Calculations on AuSiAs in R3m, rhombohedral (under uniaxial strain of -3% in the [11-20] direction) with optB88-vdW yield an average volume per atom of 23 Å³/atom.
Experiment gives unstrained Ca2Sn (Pnma) a band gap of 0.9 eV (298 K, from conductivity slope or optical absorption edge, not stated which). Calculations on dicalcium stannide in Fm-3m, cubic (constrained to the Ca2Ge lattice) with r2SCAN+D3(BJ) yield a calculated bandgap of 0.7 eV.
With optB88-vdW, we obtain for La2Ti4PdRh3 in Amm2, orthorhombic (remark: doubtful: it includes the strain energy of another functional's geometry) a ΔH_mix relative to LaTi2Rh2 (I4/mmm) and LaTi2Pd2 (I4/mmm) of -10.39 meV atom⁻¹.
Calculations on CaFeO2 in C2/m, monoclinic with PBEsol+SOC yield a magnetization M of 0.8 μB/atom.
Calculations on Ru2TiMoSi4 in Pm, monoclinic with MACE-MPA-0 (machine-learned potential) (remark: without LO-TO splitting) yield a highest-frequency Γ mode without LO–TO splitting of 390 cm-1.
Calculations on BaRuSb in P4/nmm, tetragonal with DFT (PBEsol) yield a wavenumber of the lowest-lying optical phonon at the Brillouin zone centre (negative if imaginary) of 76.70 cm-1.
With DFT (PBEsol), we obtain for TiAg2 in P6/mmm, hexagonal an elastic stiffness coefficient c13 of 55.42 GPa, an elastic stiffness coefficient c33 of 281.0 GPa, an elastic stiffness coefficient c44 of 21.99 GPa, a VRH Poisson's ratio of 0.351, a speed of sound (longitudinal, polycrystalline) of 4.596 km/s and a transverse sound velocity v_t of the polycrystalline aggregate of 2.200 km/s.
Calculations on TaCu2Al in P4/mmm, tetragonal (constrained to the TaRh2Al lattice) with DFT-LDA (remark: doubtful) yield an average band velocity magnitude at E_F of 5.734 10⁵ m/s.
Calculations on MgSnTe2 in R-3m (at 2 GPa) with PET-OMAD-S (machine-learned potential) (remark: without LO-TO splitting) yield a highest-frequency Γ mode without LO–TO splitting of 253 cm-1.
Calculations on MgHfIrTl in F-43m with r2SCAN meta-GGA yield an E_form of -0.3 eV/atom.
With AM05, we obtain for Cd4Pd2GaAl in P-6m2, hexagonal an average DOS within approximately ±0.2 eV of the Fermi level of 0.224 states/eV per atom.
Calculations on actinium oxide in P-3m1, trigonal (at a pressure of 16 GPa) with DFT (PBEsol) (remark: without LO-TO splitting) yield a highest-frequency Γ mode without LO–TO splitting of 450 cm-1.
Calculations on ZrAu in P4/nmm, tetragonal with PET-OMAD-S (machine-learned potential) yield a G_H of 56.78 GPa, an isotropic Young's modulus in the Voigt–Reuss–Hill (VRH) scheme of 148.9 GPa, an elastic stiffness coefficient c11 of 172.3 GPa, an elastic stiffness coefficient c12 of 121.3 GPa, an elastic stiffness coefficient c13 of 98.42 GPa and an elastic stiffness coefficient c33 of 201.1 GPa.
With OFR2, we obtain for PtPdNi2Si2 in P4mm, tetragonal an average DOS within approximately ±0.2 eV of the Fermi level of 0.154 states/eV per atom.
With rVV10, we obtain for PbCdSe2 in R3m (on the lattice of PbHgSe2) a wavenumber of the lowest-lying optical phonon at the Brillouin zone centre (negative if imaginary) of 21.15 cm-1.
Calculations on L10 VRh with revTPSS yield an average DOS within approximately ±0.2 eV of the Fermi level of 1.051 states/eV per atom and an average band velocity magnitude at E_F of 4.517 10⁵ m/s.
Calculations on LiCaRuGa3 in R3m, rhombohedral (+1.5% biaxial strain parallel to (0001), zero out-of-plane strain) with HSE06 hybrid DFT yield an average DOS within approximately ±0.2 eV of the Fermi level of 0.474 states/eV per atom, an energy relative to the unstrained structure of 4.304 meV atom⁻¹ and a mean in-plane stress σ_∥ (positive = tensile) of 2.488 GPa.
Calculations on Au2AgZn4 in R-3m, rhombohedral with HSE06 hybrid DFT yield an average DOS within approximately ±0.2 eV of the Fermi level of 0.236 states/eV per atom.
Calculations on Y4RuNi3 in P4/mmm, tetragonal with r2SCAN-L yield an average volume per atom of 19 Å³/atom.
Calculations on AlB3P2As2 in P3m1 (-2% biaxial strain in the (0001) plane) with r2SCAN meta-GGA yield an out-of-plane strain ε_⊥ for the (0001) orientation of 0.604 %.
Calculations on Ti5Ru in Cmmm (+3% uniaxial strain along [100], other dimensions held) with DFT (PBEsol) yield an average DOS within approximately ±0.2 eV of the Fermi level of 1.298 states/eV per atom, an energy relative to the unstrained structure of 9.779 meV atom⁻¹ and a uniaxial stress (tension positive) of 6.378 GPa.
Calculations on vanadium digermanide in I4/mmm, tetragonal with PET-MAD-S 1.6 (machine-learned potential) yield an average volume per atom of 14 Å³/atom.
Calculations on TiZn in P4/nmm with HSE06 hybrid DFT yield a calculated bandgap of 0.0 eV.
Experiment gives unstrained CaO (NaCl type, Fm-3m) a static permittivity of 11.8. With DFT (PBEsol), we obtain for rock salt quicklime (+1.6% [110] uniaxial strain, lateral dimensions fixed) a static ε_r of 16.